Task: estimate the r2SCAN+rVV10 result for CuTa2Se6 (space group C2/m, #12).
Answer: mean Bader charge (Cu) 0.42 e, mean Bader charge (Ta) 1.81 e and mean Bader charge (Se) -0.67 e

Task: estimate the r2SCAN+rVV10 result for CaScBi2 (space group R-3m, #166).
Answer: mean Bader charge (Ca) 1.39 e, mean Bader charge (Sc) 1.53 e and mean Bader charge (Bi) -1.46 e

Task: estimate the r2SCAN meta-GGA result for LaInPO (space group R-3m, #166).
Answer: mean Bader charge (La) 2.00 e, mean Bader charge (In) 0.67 e, mean Bader charge (P) -1.30 e and mean Bader charge (O) -1.37 e

Q: What does r2SCAN meta-GGA give for SrMgPt (space group Pnma, #62)?
A: The mean Bader charge (Sr) is 1.30 e, the mean Bader charge (Mg) is 1.39 e and the mean Bader charge (Pt) is -2.69 e.

Q: What does r2SCAN+rVV10 give for C13H16N4O4S (space group P-1)?
A: The mean Bader charge (C) is 0.28 e, the mean Bader charge (H) is 0.22 e, the mean Bader charge (O) is -0.87 e, the mean Bader charge (N) is -0.90 e and the mean Bader charge (S) is -0.14 e.

Task: estimate the r2SCAN+rVV10 result for C12H12CdN4O5S (space group P-1, #2).
Answer: mean Bader charge (Cd) 1.35 e, mean Bader charge (C) 0.56 e, mean Bader charge (O) -1.27 e, mean Bader charge (N) -1.34 e, mean Bader charge (H) 0.27 e and mean Bader charge (S) 0.30 e

Task: estimate the r2SCAN meta-GGA result for Y4Mg3Cu (space group P4/mmm, #123).
Answer: mean Bader charge (Y) 1.11 e, mean Bader charge (Mg) -0.84 e and mean Bader charge (Cu) -1.91 e

Task: estimate the r2SCAN meta-GGA result for NbFe4Pt5 (space group P4/mmm, #123).
Answer: mean Bader charge (Nb) 1.15 e, mean Bader charge (Fe) 0.77 e and mean Bader charge (Pt) -0.85 e

Task: estimate the r2SCAN+rVV10 result for HgI2Br8 (space group C2/m, #12).
Answer: mean Bader charge (Hg) 0.67 e, mean Bader charge (I) 0.35 e and mean Bader charge (Br) -0.17 e

Q: What does r2SCAN meta-GGA give for Ti2AgGa (space group P4/mmm)?
A: The mean Bader charge (Ti) is 1.05 e, the mean Bader charge (Ag) is -1.00 e and the mean Bader charge (Ga) is -1.10 e.

Q: What does r2SCAN meta-GGA give for HfRuGe2 (space group Pbam, #55)?
A: The mean Bader charge (Hf) is 1.59 e, the mean Bader charge (Ru) is -0.68 e and the mean Bader charge (Ge) is -0.45 e.

Task: estimate the r2SCAN meta-GGA result for Mg3V2O8 (space group Cmce, #64).
Answer: mean Bader charge (Mg) 1.77 e, mean Bader charge (V) 2.29 e and mean Bader charge (O) -1.24 e

Q: What does r2SCAN+rVV10 give for RbBSe3 (space group P2_1/c, #14)?
A: The mean Bader charge (Rb) is 0.82 e, the mean Bader charge (B) is 0.84 e and the mean Bader charge (Se) is -0.56 e.

Q: What does r2SCAN meta-GGA give for Ag3Zn4Al2 (space group C2/m, #12)?
A: The mean Bader charge (Ag) is -0.67 e, the mean Bader charge (Zn) is 0.05 e and the mean Bader charge (Al) is 0.90 e.

Q: What does r2SCAN meta-GGA give for Hf2Co5B4 (space group Fmmm, #69)?
A: The mean Bader charge (Hf) is 1.81 e, the mean Bader charge (Co) is -0.35 e and the mean Bader charge (B) is -0.47 e.

Q: What does r2SCAN meta-GGA give for Y3SnS6 (space group Cmc2_1, #36)?
A: The mean Bader charge (Y) is 2.05 e, the mean Bader charge (Sn) is 1.30 e and the mean Bader charge (S) is -1.24 e.

Task: estimate the r2SCAN meta-GGA result for CsGaCr2O8 (space group P-3m1, #164).
Answer: mean Bader charge (Cs) 0.93 e, mean Bader charge (Ga) 2.13 e, mean Bader charge (Cr) 2.22 e and mean Bader charge (O) -0.94 e

Q: What does r2SCAN+U+rVV10 give for CsNaCoI4 (space group P2_1/m, #11)?
A: The mean Bader charge (Cs) is 0.83 e, the mean Bader charge (Na) is 0.88 e, the mean Bader charge (Co) is 0.87 e and the mean Bader charge (I) is -0.65 e.

Q: What does r2SCAN meta-GGA give for Cs4KAu5 (space group P4/mmm)?
A: The mean Bader charge (Cs) is 0.76 e, the mean Bader charge (K) is 0.79 e and the mean Bader charge (Au) is -0.77 e.

Q: What does r2SCAN+rVV10 give for K6PtAs2 (space group R-3m)?
A: The mean Bader charge (K) is 0.70 e, the mean Bader charge (Pt) is -1.09 e and the mean Bader charge (As) is -1.55 e.

Task: estimate the r2SCAN+rVV10 result for Na3BaSr2Sb3 (space group Amm2, #38).
Answer: mean Bader charge (Na) 0.77 e, mean Bader charge (Ba) 1.24 e, mean Bader charge (Sr) 1.39 e and mean Bader charge (Sb) -2.11 e

Q: What does r2SCAN meta-GGA give for Nb3Co6Si2 (space group Im-3m, #229)?
A: The mean Bader charge (Nb) is 1.02 e, the mean Bader charge (Co) is -0.46 e and the mean Bader charge (Si) is -0.16 e.

Q: What does r2SCAN meta-GGA give for RbTl(SeO4)2 (space group R-3, #148)?
A: The mean Bader charge (Rb) is 0.91 e, the mean Bader charge (Tl) is 1.82 e, the mean Bader charge (Se) is 2.95 e and the mean Bader charge (O) is -1.08 e.

Task: estimate the r2SCAN meta-GGA result for La2Ni4Sb3As (space group P-4m2, #115).
Answer: mean Bader charge (La) 1.55 e, mean Bader charge (Ni) -0.34 e, mean Bader charge (Sb) -0.39 e and mean Bader charge (As) -0.57 e

Q: What does r2SCAN meta-GGA give for Pt2CuZn4 (space group P21/c)?
A: The mean Bader charge (Pt) is -0.98 e, the mean Bader charge (Cu) is -0.03 e and the mean Bader charge (Zn) is 0.50 e.

Task: estimate the r2SCAN meta-GGA result for NaMnPaS4 (space group Imma, #74).
Answer: mean Bader charge (Na) 0.86 e, mean Bader charge (Mn) 1.30 e, mean Bader charge (Pa) 2.36 e and mean Bader charge (S) -1.13 e

Task: estimate the r2SCAN+rVV10 result for Rb4Y3PuSe8 (space group R-3m).
Answer: mean Bader charge (Rb) 0.79 e, mean Bader charge (Y) 1.98 e, mean Bader charge (Pu) 1.75 e and mean Bader charge (Se) -1.35 e

Task: estimate the r2SCAN meta-GGA result for Cu3Au-type PaIr3.
Answer: mean Bader charge (Pa) 1.79 e and mean Bader charge (Ir) -0.60 e

Q: What does r2SCAN meta-GGA give for Hf4CoGa3 (space group Pmm2, #25)?
A: The mean Bader charge (Hf) is 1.38 e, the mean Bader charge (Co) is -1.48 e and the mean Bader charge (Ga) is -1.35 e.

Task: estimate the r2SCAN meta-GGA result for half-Heusler ScAuSn.
Answer: mean Bader charge (Sc) 1.64 e, mean Bader charge (Au) -1.66 e and mean Bader charge (Sn) 0.01 e

Q: What does r2SCAN meta-GGA give for Pd6Cu2Ag (space group Fmmm)?
A: The mean Bader charge (Pd) is -0.10 e, the mean Bader charge (Cu) is 0.27 e and the mean Bader charge (Ag) is 0.09 e.

Task: estimate the r2SCAN+rVV10 result for Rb2LiAlBi2 (space group Ibam).
Answer: mean Bader charge (Rb) 0.71 e, mean Bader charge (Li) 0.87 e, mean Bader charge (Al) 1.34 e and mean Bader charge (Bi) -1.82 e